Calculated properties

r²SCAN gives orthorhombic Pt3PdSi2 (#38) a calculated band gap of 0.00 eV.
MEAM (force field) predicts that tetragonal Fe2Co3Ni3 (#115) has a volume of 11.3 Å³/atom.
GGA-PBEsol gives Bi3Sb (Pm) a bulk modulus of 40 GPa.
HSE06@PBE predicts that hexagonal Li3Sb has a calculated band gap of 0.99 eV. Experimentally, it has a band gap of 1.0 eV (hexagonal, n-type photocathode).
GGA-PBE gives tetragonal Na2TaNbO6 (#83) (+2% biaxial strain in the (001) plane) a strain normal to the (001) plane of -0.513 %.
GGA-PBE gives 4H-Ag (#194) a density of states within about 0.2 eV of the Fermi level of 0.283 states/eV per atom, a mean Fermi velocity of 13.41 10⁵ m/s, a shear modulus (Hill average) of 28.58 GPa, a Young's modulus (Hill average) of 77.75 GPa, an elastic constant C11 of 129.7 GPa and an elastic constant C12 of 79.74 GPa. Measurements on Ag (Fm-3m) find a Young's modulus of 82.7 GPa (isotropic). Measurements on Ag (fcc, Fm-3m) find a shear modulus of 29 GPa.
PW91 predicts that zincblende GaP (-2% biaxial strain in the (110) plane) has a hole mass (harmonic mean over directions) of 0.205 m_e, an energy relative to the unstrained cell of 9.544 meV/atom and a mean in-plane stress, positive in tension of -3.600 GPa. Measurements on unstrained GaP (F-43m) find a hole mass of 0.6 m_e (single value).
LAK gives monoclinic LaLuTaNbO8 (#3) (+2% biaxial strain in the (010) plane) a mean electron effective mass of 2.89 m_e.